Calculated properties

formula	case	functional	remark	lattice strain parallel to c on releasing the cell constraint [%]	in-plane lattice strain (⊥ c) on relaxing the cell [%]	linear lattice strain per unit dopant concentration [Å3]	theoretical band gap change due to dopant-induced lattice strain alone [eV]
4H-SiC:Al (P63mc, 1.56% of Si sites, [Al] = 7.6×10²⁰ cm⁻³)	periodic array of neutral dopants, site beside 4 C (hexagonal), at the undoped r2SCAN lattice, site symmetry 3m	r2SCAN meta-GGA	not checked against measurements; another form is close in energy, and other methods may prefer it	0.126	0.070	1.17	-0.003
4H-SiC:B (P63mc, 1.56% of C sites, [B] = 7.6×10²⁰ cm⁻³)	periodic array of neutral dopants, site beside 4 Si (quasi-cubic), at the undoped r2SCAN lattice, site symmetry 3m	r2SCAN meta-GGA	not checked against measurements; another form is close in energy, and other methods may prefer it	0.182	0.093	1.62	-0.004